With PET-OMAD-S (machine-learned potential), we obtain for ZrTi$_{2}$O [Cmmm, orthorhombic] (shear strain of +3.6% between the [001] and [100] directions) an energy relative to the unstrained cell of 2.520 meV/atom and a shear stress of 1.051 GPa. Calculations on SnSiO4 [Cmmm] (+1.5% biaxial strain in the (001) plane) with DFT (PBEsol) yield an energy relative to the unstrained cell of 5.181 meV/atom and a mean in-plane stress, positive in tension of 5.795 GPa. With MACE-MPA-0 (machine-learned potential), we obtain for a 2D form of TaMoSeTe$_{3}$ (ε$_{yy}$ = +2%, other strain components zero, y in-plane and ⊥ shortest lattice vector) an energy relative to the unstrained cell of 2.807 meV/atom and a uniaxial stress, positive in tension of 1.190 N/m. Calculations on ordered PbS$_{0.25}$Se$_{0.25}$Te$_{0.5}$ [Pmm2, orthorhombic] ((010) biaxial strain, ε = -0.8%) with GFN1-xTB (tight binding) yield an energy relative to the unstrained cell of 3.108 meV/atom and a mean in-plane stress, positive in tension of -2.277 GPa.